Simulation summary

PBEsol ΔSCF on r²SCAN+rVV10 geometries gives a C atom (in C7H9Ru; bonded to 3 C and Ru) of the adsorbed product of the step Ru(EtCp)2 → Ru(EtCp)* + EtCp* on clean (0001) surface of ruthenium (coverage 0.99 per nm²) (remark: its lab check passed, but had no case like this; the product may have lower forms) a binding energy of the C 1s photoemission line (zero at the Fermi level, calibrated using one measured line) of 284.66 eV.

r²SCAN ΔSCF on r²SCAN+rVV10 geometries gives a C atom (bonded to 3 H and C) of intact adsorbed EtSH on Al2O3(1-102) (α phase, clean surface) (coverage 0.82 per nm²) (remark: its lab check passed, but had no case like this; at best metastable, as a reacted form is lower) an E_B(C 1s) (adsorbate-free surface E_vac = 0, calibrated to one experimental line) of 290.57 eV.

HSE06 ΔSCF on r²SCAN+rVV10 geometries gives a C atom (bonded to 3 H and N) of intact adsorbed MeNH2 on hydroxylated monoclinic HfO2(-111) surface (2.3 terminal OH/nm², 2.3 bridging OH/nm²) (coverage 0.76 per nm²) (remark: its lab check passed, but had no case like this) an E_B(C 1s) (adsorbate-free surface E_vac = 0, calibrated to one experimental line) of 291.27 eV.

PBEsol ΔSCF on r²SCAN+rVV10 geometries predicts that a C atom (bonded to 3 H and C; one of 4 alike) of intact adsorbed Hf(NEtMe)4 on amorphous SiO2 bearing 4.1 fluorine atoms per square nanometer (coverage 0.69 per nm²) (remark: its lab check passed, but had no case like this; one small patch, and a learned potential made the glass; the surface is metastable, as it has a lower form) has an E_B(C 1s) (adsorbate-free surface E_vac = 0, calibrated to one experimental line) of 290.56 eV.

HSE06 ΔSCF on r²SCAN+rVV10 geometries gives a C atom (in a molecule with no bond to the surface; bonded to 3 H and C) of intact adsorbed acetic acid on amorphous Si3N4 with 4.3 NH2 and 4.3 NH per nm² (coverage 0.86 per nm²) (remark: its lab check passed, but had no case like this; one small patch, and a learned potential made the glass; the surface is metastable, as it has a lower form) an E_B(C 1s) (adsorbate-free surface E_vac = 0, calibrated to one experimental line) of 289.49 eV.

RPBE ΔSCF on r²SCAN+rVV10 geometries predicts that a C atom (bonded to H and 2 O) of intact adsorbed HCOOH on bare Cu(100) (coverage 0.99 per nm²) has a binding energy of the C 1s photoemission line (zero at the Fermi level, calibrated using one measured line) of 287.44 eV.

PBEsol ΔSCF on r²SCAN+rVV10 geometries predicts that a C atom (in C5H9N2, which has no bond to the surface; bonded to 3 H and N; one of 2 alike) of reacted 1,3-dimethylimidazol-2-ylidene (turned into C5H9N2 (with H from the slab, with no bond to the surface)) on anatase TiO2(001) hydroxylated to 4.7 terminal OH groups/nm² (coverage 0.78 per nm²) (remark: the real surface's full reconstruction is left out; other products may be lower) has an E_B(C 1s) (adsorbate-free surface E_vac = 0, calibrated to one experimental line) of 292.36 eV.

PBEsol ΔSCF on r²SCAN+rVV10 geometries gives a C atom (in C4H10AlO; bonded to H, O and 2 C) of reacted AlMe2(OiPr) (split into C4H10AlO (on Ga and N) and CH3 (on Ga)) on bare GaN(10-10) (coverage 1.01 per nm²) (remark: its lab check passed, but had no case like this; other products may be lower) an E_B(C 1s) (adsorbate-free surface E_vac = 0, calibrated to one experimental line) of 291.64 eV.

PBEsol ΔSCF on r²SCAN+rVV10 geometries gives a C atom (in C4H10O2P; bonded to 2 H and 2 C; one of 2 alike) of reacted BuPO3H2 (split into C4H10O2P (on W) and OH (on W)) on clean (110) surface of tungsten (coverage 0.67 per nm²) (remark: its lab check passed, but had no case like this; other products may be lower) a binding energy of the C 1s photoemission line (zero at the Fermi level, calibrated using one measured line) of 284.53 eV.

RPBE ΔSCF on r²SCAN+rVV10 geometries gives a C atom (bonded to 3 H and N; one of 8 alike) of intact adsorbed Ti(NMe2)4 on clean (001) face of TiSi2 in the C54 structure (coverage 0.64 per nm²) (remark: its lab check passed, but had no case like this; the thin slab distorts; the surface is metastable, as it has a lower form; partly dissociated, with a bond stretched by over 18%) a binding energy of the C 1s photoemission line (zero at the Fermi level, calibrated using one measured line) of 285.44 eV.

PBEsol ΔSCF on r²SCAN+rVV10 geometries predicts that a C atom (bonded to N and 3 C) of intact adsorbed Ta(NtBu)(NEt2)3 on clean (110) surface of molybdenum (coverage 0.65 per nm²) (remark: its lab check passed, but had no case like this) has a binding energy of the C 1s photoemission line (zero at the Fermi level, calibrated using one measured line) of 286.30 eV.

HSE06 ΔSCF on r²SCAN+rVV10 geometries predicts that a C atom (bonded to 3 H and Al; C-Al 1.99 Å) of intact adsorbed AlMe2(OiPr) on hydroxyl-covered monoclinic ZrO2(-111) with a bridging OH density of 4.5 × 10¹⁴ cm⁻² (coverage 0.75 per nm²) (remark: its lab check passed, but had no case like this; a bond of the surface opens) has an E_B(C 1s) (adsorbate-free surface E_vac = 0, calibrated to one experimental line) of 288.10 eV.

PBEsol ΔSCF on r²SCAN+rVV10 geometries predicts that a C atom (bonded to H, 2 C and Ru; C-C 1.44 to 1.48 Å, C-Ru 2.14 Å; one of 2 alike) of intact adsorbed Ru(EtCp)2 on clean (111) surface of palladium (coverage 0.95 per nm²) (remark: its lab check passed, but had no case like this; partly dissociated, with a bond stretched by over 18%) has a binding energy of the C 1s photoemission line (zero at the Fermi level, calibrated using one measured line) of 284.03 eV.

r²SCAN ΔSCF on r²SCAN+rVV10 geometries gives a C atom (in C4H10Al; bonded to 2 H, C and Al; one of 2 alike) of the adsorbed product of the step O-H* + AlEt3 → O-AlEt2* + C2H6 on amorphous Ta2O5 with a surface OH density of 4.7 nm⁻² (coverage 0.79 per nm²) (remark: its lab check passed, but had no case like this; one small patch, and a learned potential made the glass; the surface is metastable, as it has a lower form; the product may have lower forms) an E_B(C 1s) (adsorbate-free surface E_vac = 0, calibrated to one experimental line) of 287.46 eV.

PBEsol ΔSCF on r²SCAN+rVV10 geometries predicts that a C atom (in CH3; bonded to 3 H, and to Zn of the surface) of the adsorbed product of the step GaMe3 → GaMe2* + Me* on ZnO(10-10) (wurtzite, clean surface) (coverage 0.75 per nm²) (remark: its lab check passed, but had no case like this; the product may have lower forms) has an E_B(C 1s) (adsorbate-free surface E_vac = 0, calibrated to one experimental line) of 287.89 eV.

PBEsol ΔSCF on r²SCAN+rVV10 geometries predicts that a C atom (bonded to H, 2 C and Ru; one of 9 alike) of intact adsorbed RuCp2 on pristine p(2×2)-reconstructed Ge(100) with buckled dimers (coverage 0.78 per nm²) (remark: its lab check passed, but had no case like this; partly dissociated, with a bond stretched by over 18%) has an E_B(C 1s) (adsorbate-free surface E_vac = 0, calibrated to one experimental line) of 289.73 eV.

RPBE ΔSCF on r²SCAN+rVV10 geometries predicts that a C atom (bonded to 3 H and N; one of 8 alike) of intact adsorbed Sn(NMe2)4 on bare TiN(100) (coverage 0.86 per nm²) (remark: its lab check passed, but had no case like this; at best metastable, as a reacted form is lower; the hole is probably overscreened in this small cell) has a binding energy of the C 1s photoemission line (zero at the Fermi level, calibrated using one measured line) of 286.63 eV.

PBEsol ΔSCF on r²SCAN+rVV10 geometries gives a C atom (bonded to 3 H and C; one of 4 alike) of intact adsorbed Hf(NEtMe)4 on distorted form of the adsorbate-free c-TaN(100) surface (coverage 0.65 per nm²) (remark: its lab check passed, but had no case like this; the thin slab distorts; the surface is metastable, as it has a lower form; the slab is probably too thin, so it may be 0.4 eV off; the hole is probably overscreened in this small cell; a charge-transfer final state, so the main line may lie higher) a binding energy of the C 1s photoemission line (zero at the Fermi level, calibrated using one measured line) of 286.38 eV.

PBEsol ΔSCF on r²SCAN+rVV10 geometries gives a C atom (in C8H13Pt; bonded to H and 2 C, and to Si of the surface) of reacted Pt(MeCp)Me3 (split into C8H13Pt (on Ge and Si) and CH3 (on Si)) on adsorbate-free (100) surface of Si0.5Ge0.5 with p(2×2)-ordered tilted dimers (coverage 0.82 per nm²) (remark: its lab check passed, but had no case like this; one random arrangement of the alloy; other products may be lower) an E_B(C 1s) (adsorbate-free surface E_vac = 0, calibrated to one experimental line) of 289.42 eV.